Simulation summary

compound; system; functional; remark; vertical level above valence band of β-Ga2O3 (charge +1 to 0) [eV]; E_relax after vertical transition (+1 → 0) [eV]; vertical level above valence band of β-Ga2O3 (charge 0 to +1) [eV]; E_relax after vertical transition (0 → +1) [eV]; ΔQ (+1/0) [amu^½ Å]
V_O near the a-SiO₂/β-Ga₂O₃(010) interface; 5.3 Å into β-Ga₂O₃ from interface 1, site bonded to 3 Ga; HSE; "one site in one model; a metastable level; this method missed its lab check; includes rebonding"; 3.97; 1.42; 0.70; 1.85; 8.5